First-principles data

Crystal & Symmetry & Theory & Mean distance from Zr to its 6 nearest neighbours [Å] & Mean distance from Pb to its 6 nearest neighbours [Å] \\
\hline
PbZrSr₂O₆ & P2₁/c & r2SCAN meta-GGA & 2.095 & 2.171 \\